Calculated properties

We ran transition-state theory on optB88-vdW//r2SCAN+rVV10 on the reaction [C2F3O2]* + HfCp(NMe2)3 → NMe2* + [C2F3O2]Hf(C5H5)(NMe2)2* (HfCp(NMe2)3 = (cyclopentadienyl)tris(dimethylamido)hafnium) at a full inhibitor layer of CF3COOH (bound by CF3COOH → C2O2F3* + ½ H2; 6.1 per nm²) on bare Cu(111) (1.48 nm² cell, gas at 10 Pa) (remark: not checked against measurements; a surface atom is drawn up, over an unknown barrier; an unconfirmed saddle; its electronic state is in doubt; with estimated vibrations) and found that its log10 of the reverse rate constant in s⁻¹ (250 °C) is 6.7.